| Compound | Case | Theory | Shortest bond length from Pd to the ligand's ring N [Å] | Longest bond length from Pd to the ligand's ring N [Å] | Shortest Pd–O(water) distance [Å] | Maximum Pd–O distance to coordinated water [Å] |
|---|---|---|---|---|---|---|
| [Pd(C₂H₃N₃)₂(H₂O)₂]2+ cation in aqueous media | square planar, singlet, ligand bound by 2 ring N, protonated at ring N ×2; ligand, in any protonation state: 1,2,4-triazole | B3LYP-D4/C-PCM with no outer waters | 1.989 | 1.995 | 2.071 | 2.078 |